Calculated properties

Crystal  Symmetry  System  Functional  ΔE relative to P3m1 [meV atom⁻¹]
6H-SiC  P6_3mc, no. 186  starting from P63mc structure 2  GFN1-xTB (tight binding)  -475.4